compound	symmetry	method	density [g/cm³]	mean distance to the nearest neighbour [Å]	lattice constant a [Å]	lattice constant b [Å]	lattice constant c [Å]	mean distance from Se to its 3 nearest neighbours [Å]
ZnIn<sub>2</sub>Te<sub>2</sub>Se<sub>2</sub>	Fmm2	DFT-r2SCAN	5.409	2.572	8.408	8.748	11.82	2.583